## Zn0.75Cd0.25S0.5Te0.5/Hg0.5Zn0.5S0.3125Se0.6875 on InP(110)
HSE06 with spin–orbit coupling results
conduction band offset E$_{c}$(Hg$_{0.5}$Zn$_{0.5}$S$_{0.3125}$Se$_{0.6875}$) − E$_{c}$(Zn$_{0.75}$Cd$_{0.25}$S$_{0.5}$Te$_{0.5}$): -1.06 eV
valence band offset E$_{v}$(Zn$_{0.75}$Cd$_{0.25}$S$_{0.5}$Te$_{0.5}$) − E$_{v}$(Hg$_{0.5}$Zn$_{0.5}$S$_{0.3125}$Se$_{0.6875}$): 0.180 eV
theoretical E$_{g}$(Zn$_{0.75}$Cd$_{0.25}$S$_{0.5}$Te$_{0.5}$): 1.81 eV
theoretical E$_{g}$(Hg$_{0.5}$Zn$_{0.5}$S$_{0.3125}$Se$_{0.6875}$): 0.935 eV

## R-3c Ti2O3(0001) on P-4m2 InGaSb2(100) [zincblende (110)]
r2SCAN+rVV10 results
d$_{min}$ (film–substrate): 2.70 Å
dipole-induced potential shift at the interface: -0.951 eV

## Hf$_{0.7}$Si$_{0.3}$O$_{2}$/4H-SiC interface
r2SCAN with hybrid band edges results
remark: a learned potential made the glass; this method failed a lab check: barrier for electrons
conduction band offset E$_{c}$(Hf$_{0.7}$Si$_{0.3}$O$_{2}$) − E$_{c}$(4H-SiC): 1.31 eV

## KSmS$_{2}$(10$\bar{1}$1) grown on silicon(100), lattice match 4
r2SCAN+rVV10 with HSE06 band edges results
remark: 4f levels left out
valence band offset E$_{v}$(KSmS$_{2}$) − E$_{v}$(Si): -1.85 eV
conduction band offset E$_{c}$(KSmS$_{2}$) − E$_{c}$(Si): 0.124 eV

## single-layer zirconium trisulfide contacted by silver(111)
r2SCAN+rVV10 with HSE06 band edges results
remark: this method failed a lab check: a barrier's change between two contacts, against spectra
n-SBH: 0.0464 eV
p-SBH: 1.98 eV

## copper germanium selenide (010) on top of AlGaAs$_{2}$(100) [zincblende (110)]
r2SCAN+rVV10 results
work of interfacial separation: 1.61 J/m2
d$_{min}$ (film–substrate): 2.35 Å
dipole-induced potential shift at the interface: 0.369 eV

## GdVO4 in I41/amd
r2SCAN results
volumetric mass density: 5.48 g/cm³
energy relative to the most stable decomposition products: -211 meV atom⁻¹
E$_{coh}$: 6.59 eV atom⁻¹
experiment: density = 5.48 g/cm³ (zircon, single crystal)

## Fm-3m CaO(100) on P-43m Cu3TaS4(100)
r2SCAN+rVV10 results
d$_{min}$ (film–substrate): 1.84 Å

## indium niobate (010) grown on barium chloride (001)
r2SCAN+rVV10 with HSE06 band edges results
valence band offset E$_{v}$(InNbO$_{4}$) − E$_{v}$(BaCl$_{2}$): -0.166 eV
conduction band offset E$_{c}$(InNbO$_{4}$) − E$_{c}$(BaCl$_{2}$): -1.55 eV

## copper(111) on top of dicalcium silicide (100), lattice match 2
r2SCAN+rVV10 results
d$_{min}$ (film–substrate): 2.41 Å
dipole-induced potential shift at the interface: 3.18 eV

## SiGe(110) on top of hafnium silicate (101)
r2SCAN+rVV10 results
work of interfacial separation: 0.773 J/m2
d$_{min}$ (film–substrate): 1.76 Å
dipole-induced potential shift at the interface: 0.928 eV

## zirconium(0001) on top of silica(101) (I$\bar{4}$2d)
r2SCAN+rVV10 results
d$_{min}$ (film–substrate): 2.12 Å

## lutetium oxide (100) on top of Ca$_{4}$As$_{2}$O(001)
r2SCAN+rVV10 results
work of interfacial separation: 1.81 J/m2
d$_{min}$ (film–substrate): 2.18 Å
dipole-induced potential shift at the interface: -1.94 eV

## hexagonal carbon(0001)/tetraindium triselenide (010)
r2SCAN+rVV10 with HSE06 band edges results
remark: this method failed a lab check: a barrier's change between two metals on one substrate
n-SBH: 0.245 eV
p-SBH: 0.378 eV

## cesium chloride (110) grown on indium phosphide (110)
r2SCAN+rVV10 with HSE06 band edges results
valence band offset E$_{v}$(CsCl) − E$_{v}$(InP): -2.90 eV
conduction band offset E$_{c}$(CsCl) − E$_{c}$(InP): 2.30 eV

## C14 VBe2 in P63/mmc
r2SCAN results
cell volume per atom: 9.7 Å³/atom